DFT results

CH2C(CH2)N adsorbate on Ni-terminated δ-Ni2Si(100) (lattice axes b < a < c) | RPBE//rev-vdW-DF2 (remark: the same calculation in rev-vdW-DF2 missed its lab check) | formation energy (against CH4(g), NH3(g) and H2(g)): 4.52 eV
wurtzite AlN with Ca on 4.17% of the cation sites and O on 4.17% of the anion sites, stress-free, one quasi-random Al46Ca2N46O2 cell, lowest unconstrained path found for polarization reversal in 48 formula units | HSE06 on r2SCAN+rVV10 geometries (remark: not checked against measurements) | switching barrier: 79.8 meV per formula unit